Calculations on a substrate-free Hf$_{0.5}$Zr$_{0.5}$O$_{2}$ film with a thickness of 6 cation layers, cut parallel to the (001) plane of the polar Pca21 crystal (polar axis c, Hf and Zr in alternate planes, 1×2 cell, with 2 × (OH⁻ added on the positive face and H⁺ added on the negative face), doped with 1 Ba for Hf and 1 O vacancy per 53 Å² cell, dopants in the middle layers) with PBEsol on r2SCAN+rVV10 geometries (remark: not checked against measurements; includes a rearrangement of a face) yield a ΔE$_{sol}$ per Ba, B1 BaO → m-HfO$_{2}$ of 0.237 eV per Ba. Calculations on a freestanding ($\bar{1}$11)-oriented monoclinic ZrO$_{2}$ (P21/c) thin film with a thickness of 6 cation layers (bare, doped with 1 Ba for Zr and 1 O vacancy per 44 Å² cell, dopants in the second cation layer) with LDA on r2SCAN+rVV10 geometries (remark: not checked against measurements) yield a ΔE$_{sol}$ per Ba, B1 BaO → m-ZrO$_{2}$ of 1.245 eV per Ba and a doping-induced change in the vacuum level difference (dopant-side surface minus opposite surface) of -0.37 eV. Calculations on the 6-cation-layer unsupported (101) slab of anatase TiO$_{2}$ (space group I41/amd) (2×1 cell, bare, doped with 1 Ba for Ti and 1 O vacancy per 39 Å² cell, dopants in the second cation layer) with r2SCAN+rVV10 (remark: not checked against measurements) yield a solution energy (taking up rock-salt BaO and giving off rutile TiO2) of 0.409 eV per Ba and a doping-induced change in the vacuum level difference (dopant-side surface minus opposite surface) of 0.28 eV.